First-principles data

Calculations on a neutral Cu-on-As antisite defect in CuPd$_2$As (Fm$\bar{3}$m) (32-atom cell, from the pure elements) with DFT-PBEsol (remark: doubtful) yield an E$_f$ of 0.2 eV.
With DFT-r2SCAN, we obtain for a neutral Ta vacancy in RuV$_2$Ta (F$\bar{4}$3m) (32-atom cell, from the pure elements) an E$_f$ of 3.6 eV.
Calculations on a neutral Y vacancy in Tl$_2$YNaCl$_6$ (R$\bar{3}$) (40-atom cell, from the pure elements) with PET-OMat-S (machine-learned potential) yield an E$_f$ of 9.8 eV.
Calculations on a neutral Nb vacancy in NbIn (I4/mmm) (24-atom cell, Nb-rich) with r2SCAN+SOC (remark: doubtful: it includes the strain energy of another functional's geometry) yield an E$_f$ of 1.7 eV.
Calculations on a neutral O vacancy (next to 2 H) in CaH$_4$SeO$_6$ (C2/c) (24-atom cell, from the pure elements) with MACE-MPA-0 (machine-learned potential) yield an E$_f$ of 3.7 eV.
With DFT (LDA), we obtain for a neutral Cd vacancy in stannite CdCu$_2$GeS$_4$ (32-atom cell, from the pure elements) (remark: doubtful: it includes the strain energy of another functional's geometry) an E$_f$ of 2.4 eV.
With DFT-r2SCAN, we obtain for a neutral Rh-on-Sc antisite in ScRhNiZn (F-43m) (32-atom cell, from the pure elements) an E$_f$ of 2.1 eV.
With DFT-PBEsol, we obtain for a neutral Pd vacancy (site 2 of 4) in Al$_2$Pd$_9$Ti (P4/mmm) (48-atom cell, from the pure elements) an E$_f$ of 1.6 eV.
With DFT-r2SCAN, we obtain for a neutral Cu-on-Ca antisite defect in NiCu$_3$Ca$_2$As$_4$ (P$\bar{4}$m2) (30-atom cell, from the pure elements) an E$_f$ of 3.8 eV.
With DFT-HSE06, we obtain for a neutral Zn-on-Hf antisite defect (18-fold site) in Zn$_9$Cu$_2$Hf$_3$ (C2/m) (28-atom cell, from the pure elements) (remark: doubtful: it includes the strain energy of another functional's geometry) an E$_f$ of 1.0 eV.
With DFT-r2SCAN, we obtain for a neutral Pt vacancy in Pt$_4$CaSi$_2$ (P4$_2$/mnm) (28-atom cell, from the pure elements) an E$_f$ of 1.6 eV.
With DFT-HSE06, we obtain for a neutral Mg vacancy in AgYMg$_2$ (Cmcm) (32-atom cell, from the pure elements) (remark: doubtful: it includes the strain energy of another functional's geometry) an E$_f$ of 1.5 eV.
With r2SCAN+D3(BJ), we obtain for a neutral Zr self-interstitial in Zr$_2$N$_2$O (I4/mmm) (25-atom cell, from the pure elements) an E$_f$ of 1.7 eV.
With PET-OMat-S (machine-learned potential), we obtain for a neutral Ge vacancy (next to 3 Si and 1 Sn) in GeSiCSn (Pm) (32-atom cell, from the pure elements) an E$_f$ of 1.2 eV.
Calculations on a neutral Rb vacancy in K$_2$RbCsOI$_2$ (I4mm) (35-atom cell, from the pure elements) with r2SCAN+D3(BJ) yield an E$_f$ of 2.3 eV.
With MACE-MPA-0 (machine-learned potential), we obtain for a neutral P vacancy (site 2 of 2) in In$_8$N$_3$P$_2$As$_3$ (Pm) (32-atom cell, from the pure elements) an E$_f$ of 1.2 eV.